DFT results

Task: estimate the HISS + transition-state theory with r2SCAN prefactors result for interstitial H in amorphous In-Ga oxide (In:Ga = 1:5) (180-atom sample no. 1) (remark: a learned potential made the glass; the activation energy is too high, to judge by measurements).
Answer: log10 D (cm²/s) at 100 °C, E_F at the CBM, with trapping in charge state -1 -20.6, log10 D (cm²/s) at 200 °C, E_F at the CBM, with trapping in charge state -1 -16.6, log10 D (cm²/s) at 300 °C, E_F at the CBM, with trapping in charge state -1 -14.0 and log10 D (cm²/s) at 400 °C, E_F at the CBM, with trapping in charge state -1 -12.1

Task: estimate the HISS + transition-state theory with r2SCAN prefactors result for H_i in a-InGaZnO4 (quench rate 3 K/ps) (N = 168 atoms, sample 2) (remark: a learned potential made the glass; the activation energy is too high, to judge by measurements; the highest saddle's energy is only estimated).
Answer: log10 D (cm²/s) at 100 °C, q = +1 -20.4, log10 D (cm²/s) at 200 °C, q = +1 -16.3, log10 D (cm²/s) at 300 °C, q = +1 -13.6 and log10 D (cm²/s) at 400 °C, q = +1 -11.7

Q: What does DD-PBE0 + transition-state theory with r2SCAN prefactors give for O vacancy in amorphous In–Ga–Zn–O with a cation ratio In:Ga:Zn of 3:1:2 (sample average) (remark: a learned potential made the glass; not checked against measurements)?
A: The log10 D (cm²/s) at 100 °C, q = +2 is -20.8, the log10 D (cm²/s) at 200 °C, q = +2 is -16.6, the log10 D (cm²/s) at 300 °C, q = +2 is -13.9 and the log10 D (cm²/s) at 400 °C, q = +2 is -12.1.

Q: What does r2SCAN + transition-state theory give for oxygen vacancy in amorphous mixed Ga–Zn oxide, metal ratio Ga:Zn = 5:1 (N = 174 atoms, sample 7) (remark: a learned potential made the glass; not checked against measurements)?
A: The log10 D (cm²/s) at 100 °C, E_F at the CBM, with trapping in charge state 0 is -22.4, the log10 D (cm²/s) at 200 °C, E_F at the CBM, with trapping in charge state 0 is -17.9, the log10 D (cm²/s) at 300 °C, E_F at the CBM, with trapping in charge state 0 is -14.9 and the log10 D (cm²/s) at 400 °C, E_F at the CBM, with trapping in charge state 0 is -12.8.

Q: What does DD-PBE0 + transition-state theory with r2SCAN prefactors give for O vacancy in amorphous In–Ga–Zn–O with a cation ratio In:Ga:Zn of 1:2:1 (sample average) (remark: a learned potential made the glass; not checked against measurements)?
A: The log10 D (cm²/s) at 100 °C, q = +2 is -22.5, the log10 D (cm²/s) at 200 °C, q = +2 is -18.1, the log10 D (cm²/s) at 300 °C, q = +2 is -15.2 and the log10 D (cm²/s) at 400 °C, q = +2 is -13.1.

Q: What does HSE06 + transition-state theory with r2SCAN prefactors give for H interstitial in 2:3:1 (In:Ga:Zn) amorphous In-Ga-Zn oxide (N = 174 atoms, sample 1) (remark: a learned potential made the glass; the activation energy is too high, to judge by measurements)?
A: The log10 D (cm²/s) at 100 °C, q = +1 is -18.0, the log10 D (cm²/s) at 200 °C, q = +1 is -14.4, the log10 D (cm²/s) at 300 °C, q = +1 is -12.0 and the log10 D (cm²/s) at 400 °C, q = +1 is -10.4.

Q: What does HSE06 + transition-state theory with r2SCAN prefactors give for an O vacancy in amorphous In-Ga-Zn oxide (In:Ga:Zn = 3:2:1) (174-atom sample no. 1) (remark: a learned potential made the glass; not checked against measurements)?
A: The log10 D (cm²/s) at 100 °C, q = +2 is -20.5, the log10 D (cm²/s) at 200 °C, q = +2 is -16.2, the log10 D (cm²/s) at 300 °C, q = +2 is -13.4 and the log10 D (cm²/s) at 400 °C, q = +2 is -11.5.

Q: What does DD-PBE0 + transition-state theory with r2SCAN prefactors give for oxygen vacancy in amorphous mixed In–Ga oxide, metal ratio In:Ga = 1:2 (N = 180 atoms, sample 8) (remark: a learned potential made the glass; not checked against measurements; corrected for the glass's own relaxation; a lower path may be missing)?
A: The log10 D (cm²/s) at 100 °C, q = +2 is -28.4, the log10 D (cm²/s) at 200 °C, q = +2 is -22.5, the log10 D (cm²/s) at 300 °C, q = +2 is -18.6 and the log10 D (cm²/s) at 400 °C, q = +2 is -15.9.